First-principles data

Ruddlesden-Popper Sr3Mn2O7
functional: PBEsol
volume: 11.9 Å^3/atom

TaMoC2 (#123)
functional: PBE
volume: 10.7 Å^3/atom